| Compound | System | Theory | Remark | Grafting energy per molecule from the vapour onto the ungrafted surface (favourable when negative) [eV] | φ (uncoated substrate) [eV] |
|---|---|---|---|---|---|
| clean Pd(111) single-crystal surface | ordered monolayer of the amine C18H39N (R-NH2 → RNH2*, R = octadecyl), 2-molecule cell, 4.36 molecules/nm² | BEEF-vdW on rev-vdW-DF2 geometries | not checked against measurements; r2SCAN+rVV10's magnetism here may be an artefact | -1.64 | 5.47 |